At the RPBE on r2SCAN geometries level, Sn impurity in niobium trialuminide (NbAl3) in I4/mmm, tetragonal (rich limits set by the pure elements or spontaneous vacancies, ignoring other compounds) (remark: the same calculation in r2SCAN missed its lab check) shows an activation energy for Al-vacancy-mediated diffusion at equilibrium under Nb-rich conditions, referenced to the most stable site of 2.06 eV and an Al-rich equilibrium activation enthalpy of diffusion via V_Al, with its most stable site as the zero of energy of 2.61 eV.